| Compound | Space group | System | Functional | Frequency of the lowest Γ-point optical mode (negative values denote imaginary frequencies) [1/cm] |
|---|---|---|---|---|
| trigonal lanthanum scandate | P3m1 | - | MACE-MPA-0 (machine-learned potential) | 116.4 |
| hexagonal hafnium mononitride | P6$_{3}$/mmc | ε_[0001] = +0.8%, uniaxial | DFT-PBE | 132.6 |
| monoclinic Cd$_{3}$In$_{2}$SnO$_{8}$ | Cm | - | MACE-MPA-0 (machine-learned potential) | 48.27 |
| orthorhombic Fe$_{2}$PdPtNi$_{4}$ | Pmm2 | - | EAM (force field) | 104.0 |
| wurtzite cadmium sulphide | P6$_{3}$mc | [0001], [1$\bar{1}$00] shear strain component = +2.25% | DFT-PBEsol | 41.83 |
| Nb6CP5 | P2/m | - | PET-OMat-S (machine-learned potential) | -128.2 |
| 2H-tungsten telluride | - | - | rev-vdW-DF2 | 19.11 |
| tetragonal In$_{2}$BAlSb$_{4}$ | P$\bar{4}$m2 | - | MACE-MPA-0 (machine-learned potential) | 40.77 |